According to GGA-PBEsol, SrHfNb₂O₈ (Cm, #8) has a ρ_calc of 6.038 g cm⁻³, a ⟨dNN⟩ of 1.959 Å, a lattice parameter a of 14.97 Å, a lattice parameter b of 3.840 Å, a unit-cell edge length c of 5.558 Å and a β (conventional cell) of 93.42 degrees.
At the GGA-PBEsol level, Ca4Te3Se (Pm-3m) shows a ρ_calc of 4.320 g cm⁻³, a ⟨dNN⟩ of 3.103 Å, a lattice parameter a of 6.207 Å, an average distance between Te and its 6 nearest neighbours of 3.103 Å and an average distance between Se and its 6 nearest neighbours of 3.103 Å.
According to GGA-PBEsol, In₄Ga₂P₃As₃ (Cm, #8) has a ρ_calc of 5.104 g cm⁻³, a ⟨dNN⟩ of 2.478 Å, a lattice parameter a of 13.63 Å, a lattice parameter b of 4.125 Å, a unit-cell edge length c of 11.72 Å and a β (conventional cell) of 115.1 degrees.
At the rev-vdW-DF2 level, ordered Sn₀.₅Ge₀.₅Sb₂TeS₃ (Cm, #8) shows a ρ_calc of 5.139 g cm⁻³, a ⟨dNN⟩ of 2.706 Å, a lattice parameter a of 26.18 Å, a lattice parameter b of 4.027 Å, a unit-cell edge length c of 6.911 Å and a β (conventional cell) of 92.87 degrees.
According to PBE+D3(BJ), ordered GaS₀.₅Se₀.₅ (P-6m2, #187) has a ρ_calc of 4.524 g cm⁻³, a ⟨dNN⟩ of 2.407 Å, a lattice parameter a of 3.684 Å, a unit-cell edge length c of 15.64 Å and an average distance between S and its 3 nearest neighbours of 2.369 Å.
At the r2SCAN meta-GGA level, ordered Mg₀.₅Cd₀.₅SnO₃ (R3, #146) shows a ρ_calc of 6.441 g cm⁻³, a ⟨dNN⟩ of 2.068 Å, a lattice parameter a of 5.394 Å, a unit-cell edge length c of 14.43 Å, an average distance between Cd and its 6 nearest neighbours of 2.346 Å and an average distance between Mg and its 6 nearest neighbours of 2.140 Å.
According to GGA-PBEsol, ordered TlGaTe₁.₅Se₀.₅ (Fmm2, #42) has a ρ_calc of 7.340 g cm⁻³, a ⟨dNN⟩ of 2.744 Å, a lattice parameter a of 6.665 Å, a lattice parameter b of 11.64 Å, a unit-cell edge length c of 11.79 Å and an average distance between Te and its 2 nearest neighbours of 2.652 Å.
According to GGA-PBEsol, YScAlInN₄ (Pmm2, #25) has a ρ_calc of 5.911 g cm⁻³, a ⟨dNN⟩ of 2.182 Å, a lattice parameter a of 3.181 Å, a lattice parameter b of 4.623 Å, a unit-cell edge length c of 6.336 Å and an average distance between In and its 6 nearest neighbours of 2.304 Å.
According to GGA-PBE, ordered Cd₀.₅Zn₀.₅GeO₃ (R3, #146) has a ρ_calc of 5.913 g cm⁻³, a ⟨dNN⟩ of 1.930 Å, a lattice parameter a of 5.120 Å, a unit-cell edge length c of 15.55 Å and an average distance between Ge and its 6 nearest neighbours of 1.937 Å.
According to GGA-PBE, Au₂P₃TeI₂ (Pm, #6) has a ρ_calc of 6.311 g cm⁻³, a ⟨dNN⟩ of 2.559 Å, a lattice parameter a of 4.490 Å, a lattice parameter b of 3.698 Å, a unit-cell edge length c of 13.87 Å and a β (conventional cell) of 97.32 degrees.
At the PBE+D3(BJ) level, selenium (P3₁21, #152) shows a ρ_calc of 5.364 g cm⁻³, a ⟨dNN⟩ of 2.444 Å, a lattice parameter a of 4.063 Å, a unit-cell edge length c of 5.131 Å and an average distance between Se and its 2 nearest neighbours of 2.444 Å. As measured, it has a density of 4.81 g/cm³ (gray (metallic), hexagonal, 293 K) and a = 4.366, c = 4.959 Å (hexagonal (hP3)).
At the DFT-LDA level, TaZr₃Si₄ (Pm, #6) shows a ρ_calc of 7.169 g cm⁻³, a ⟨dNN⟩ of 2.544 Å, a lattice parameter a of 6.783 Å, a lattice parameter b of 3.738 Å, a unit-cell edge length c of 10.36 Å and a β (conventional cell) of 90.01 degrees.
According to GGA-PBEsol, ordered Sc₀.₆Al₀.₄N (Immm, #71) has a ρ_calc of 4.227 g cm⁻³, a ⟨dNN⟩ of 2.120 Å, a lattice parameter a of 3.046 Å, a lattice parameter b of 4.387 Å, a unit-cell edge length c of 15.22 Å and an average distance between Al and its 6 nearest neighbours of 2.138 Å.
According to r2SCAN meta-GGA, ordered Sn₀.₅Ge₀.₅BiSbTe₄ (C2/m, #12) has a ρ_calc of 7.002 g cm⁻³, a ⟨dNN⟩ of 2.992 Å, a lattice parameter a of 26.78 Å, a lattice parameter b of 4.315 Å, a unit-cell edge length c of 7.735 Å and a β (conventional cell) of 96.12 degrees.
According to r2SCAN meta-GGA, ordered Mg₀.₇₅Cd₀.₂₅Cu₂ (P-4m2, #115) has a ρ_calc of 6.807 g cm⁻³, a ⟨dNN⟩ of 2.594 Å, a lattice parameter a of 4.936 Å, a unit-cell edge length c of 6.946 Å, an average distance between Mg and its 16 nearest neighbours of 2.920 Å and an average distance between Cd and its 16 nearest neighbours of 2.925 Å.
According to GGA-PBEsol, CdAlGaTe₄ (I-4, #82) has a ρ_calc of 5.420 g cm⁻³, a ⟨dNN⟩ of 2.658 Å, a lattice parameter a of 6.100 Å, a unit-cell edge length c of 11.85 Å, an average distance between Al and its 4 nearest neighbours of 2.631 Å and an average distance between Ga and its 4 nearest neighbours of 2.645 Å.
According to rVV10, ScSn2SbTe5 (P3m1) has a ρ_calc of 5.830 g cm⁻³, a ⟨dNN⟩ of 3.051 Å, a lattice parameter a of 4.393 Å, a unit-cell edge length c of 17.76 Å and an average distance between Sn and its 6 nearest neighbours of 3.213 Å.
According to r2SCAN meta-GGA, Mn₃Fe₃Sb₂P (P-6, #174) has a ρ_calc of 7.647 g cm⁻³, a ⟨dNN⟩ of 2.387 Å, a lattice parameter a of 6.594 Å, a unit-cell edge length c of 3.499 Å, an average distance between P and its 9 nearest neighbours of 2.387 Å and an average distance between Sb and its 9 nearest neighbours of 2.682 Å.
At the GGA-PBE level, BiGaO₃ (R32, #155) shows a ρ_calc of 8.098 g cm⁻³, a ⟨dNN⟩ of 2.108 Å, a lattice parameter a of 5.628 Å, a unit-cell edge length c of 14.65 Å and an average distance between Ga and its 6 nearest neighbours of 2.083 Å.
According to GGA-PBEsol, MgBe₅B₄O₁₂ (P2/m, #10) has a ρ_calc of 3.141 g cm⁻³, a ⟨dNN⟩ of 1.515 Å, a lattice parameter a of 4.334 Å, a lattice parameter b of 7.765 Å, a unit-cell edge length c of 4.838 Å and a β (conventional cell) of 98.55 degrees.
At the GGA-PBE level, Co₄AlFe₃ (Im-3m, #229) shows a ρ_calc of 7.739 g cm⁻³, a ⟨dNN⟩ of 2.466 Å, a lattice parameter a of 5.694 Å, an average distance between Fe and its 8 nearest neighbours of 2.466 Å and an average distance between Al and its 8 nearest neighbours of 2.466 Å.
According to GGA-PBEsol, Ba₂ZrPbO₆ (I4/m, #87) has a ρ_calc of 7.400 g cm⁻³, a ⟨dNN⟩ of 2.229 Å, a lattice parameter a of 5.943 Å, a unit-cell edge length c of 8.501 Å, an average distance between Pb and its 6 nearest neighbours of 2.169 Å and an average distance between Zr and its 6 nearest neighbours of 2.081 Å.
According to DFT-LDA, WSn2 (P6222) has a ρ_calc of 12.44 g cm⁻³, a ⟨dNN⟩ of 2.867 Å, a lattice parameter a of 5.139 Å, a unit-cell edge length c of 7.379 Å and an average distance between W and its 10 nearest neighbours of 2.927 Å.
At the GGA-PBE level, Ge₄Bi₃SbTe₁₀ (Pm, #6) shows a ρ_calc of 6.331 g cm⁻³, a ⟨dNN⟩ of 2.871 Å, a lattice parameter a of 9.837 Å, a lattice parameter b of 6.077 Å, a unit-cell edge length c of 10.16 Å and a β (conventional cell) of 91.93 degrees.
According to r²SCAN+D3(BJ), ZrSn3Se2S6 (C2/m) has a ρ_calc of 4.630 g cm⁻³, a ⟨dNN⟩ of 2.592 Å, a lattice parameter a of 12.83 Å, a lattice parameter b of 7.402 Å, a unit-cell edge length c of 6.025 Å and a β (conventional cell) of 90.57 degrees.
According to DFT-LDA, Cs2TiBrI4Cl (Cm) has a ρ_calc of 4.912 g cm⁻³, a ⟨dNN⟩ of 2.835 Å, a lattice parameter a of 10.80 Å, a lattice parameter b of 10.79 Å, a unit-cell edge length c of 7.611 Å and a β (conventional cell) of 134.4 degrees.
At the GGA-PBEsol level, KRbCrF₆ (F-43m, #216) shows a ρ_calc of 3.342 g cm⁻³, a ⟨dNN⟩ of 2.079 Å and a lattice parameter a of 8.328 Å.
According to GGA-PBE, Ni₄CuAuIn₆ (Immm, #71) has a ρ_calc of 8.720 g cm⁻³, a ⟨dNN⟩ of 2.645 Å, a lattice parameter a of 5.525 Å, a lattice parameter b of 8.944 Å, a unit-cell edge length c of 9.127 Å and an average distance between Au and its 10 nearest neighbours of 2.771 Å.
According to r2SCAN meta-GGA, ordered Na₂Mg₀.₅Zn₀.₅SiO₄ (P1, #1) has a ρ_calc of 3.038 g cm⁻³, a ⟨dNN⟩ of 1.834 Å, a lattice parameter a of 5.235 Å, a lattice parameter b of 5.468 Å, a unit-cell edge length c of 6.986 Å and an average distance between Mg and its 4 nearest neighbours of 1.943 Å.
At the GGA-PBEsol level, ordered Mg₀.₅Zn₀.₁₂₅Cd₀.₃₇₅Te (R3m, #160) shows a ρ_calc of 4.791 g cm⁻³, a ⟨dNN⟩ of 2.742 Å, a lattice parameter a of 9.071 Å, a unit-cell edge length c of 22.19 Å, an average distance between Cd and its 4 nearest neighbours of 2.808 Å and an average distance between Zn and its 4 nearest neighbours of 2.669 Å.